RbNiPu2S4 (No. 63)
functional: DFT-r2SCAN
EFG tensor eigenvalue V_zz for Rb: -2.19 ×10²¹ V/m²
asymmetry parameter η of the Rb EFG tensor: 0.68
magnitude of C_Q(Rb): 7.08 MHz
highest Rb NQR frequency: 3.81 MHz
EFG tensor eigenvalue V_zz for Ni: -5.87 ×10²¹ V/m²
asymmetry parameter η of the Ni EFG tensor: 0.83

BaPd2GaSn (No. 129)
functional: DFT-r2SCAN
EFG tensor eigenvalue V_zz for Ba: 1.43 ×10²¹ V/m²
asymmetry parameter η of the Ba EFG tensor: 0.00
magnitude of C_Q(Ba): 8.18 MHz
highest Ba NQR frequency: 4.09 MHz
EFG tensor eigenvalue V_zz for Ga: -3.39 ×10²¹ V/m²
asymmetry parameter η of the Ga EFG tensor: 0.00

K2Hg2CdSe4 (C2/m)
functional: r2SCAN+rVV10
EFG tensor eigenvalue V_zz for K: -0.46 ×10²¹ V/m²
asymmetry parameter η of the K EFG tensor: 0.72
magnitude of C_Q(K): 0.669 MHz
highest K NQR frequency: 0.362 MHz
EFG tensor eigenvalue V_zz for Cd: 19.3 ×10²¹ V/m²
asymmetry parameter η of the Cd EFG tensor: 0.11

Be(NH3)2Cl2 (No. 14)
functional: r2SCAN+rVV10
EFG tensor eigenvalue V_zz for Be: -0.39 ×10²¹ V/m²
asymmetry parameter η of the Be EFG tensor: 0.82
magnitude of C_Q(Be): 0.504 MHz
highest Be NQR frequency: 0.279 MHz